First-principles data

Calculations on Cr2GeTeO8 in Cmmm with r2SCAN+U yield a shear elastic modulus of 125 GPa and a Young modulus of 317 GPa. With DFT (r2SCAN), we obtain for hafnium sulfate (Hf(SO4)2) in Pnma an incompressibility of 88 GPa. Calculations on zircon-type holmium chromate with hybrid DFT (HSE06) yield a birefringence at 193 nm from the HSE06 band structure of 0.491 and a 193 nm refractive index calculated with the HSE06 hybrid functional of 2.47. With DFT (r2SCAN), we obtain for Hf6N in P-31m a volume per atom of 19.6 Å³/atom. Calculations on Sc2Co3Si in P63/mmc with DFT (r2SCAN) yield an incompressibility of 137 GPa. With G0W0 from r2SCAN, with spin-orbit coupling where it matters, at 300 K, we obtain for Ca2BiH in P4/nmm a hole DOS effective mass (G0W0) of 0.55 m_e. Calculations on the (10-10) surface of Fe5Co2 in R-3m with r2SCAN+rVV10 yield a surface energy σ of 3.19 J/m^2. Calculations on the (411) surface of TiPt8 in I4/mmm with DFT (r2SCAN) yield a WF of 5.29 eV. With DFT (r2SCAN), we obtain for a (112) slab of Ti2PtGa in I4/mmm a WF of 4.38 eV. With DFT (r2SCAN), we obtain for Sc2SiAs in Cmcm a current spin polarization (I_maj − I_min)/(I_maj + I_min) of 0.00 %, an ωp,min over all directions of 2.31 eV, a largest principal plasma frequency of 3.63 eV, a ρλ product of 28.3 10⁻¹⁶ Ω m², a ρλ along the best axis of 16.7 10⁻¹⁶ Ω m² and a ρ0λ along the worst transport axis of 44.2 10⁻¹⁶ Ω m². Calculations on a (11-20) slab of ordered Ba1.5Sr0.5MgTeO6 in R3m with DFT (r2SCAN) yield a surface energy σ of 1.27 J/m^2. Calculations on Dy2BC in Cmcm with DFT (r2SCAN) yield a shear elastic modulus of 57 GPa and a Young modulus of 148 GPa.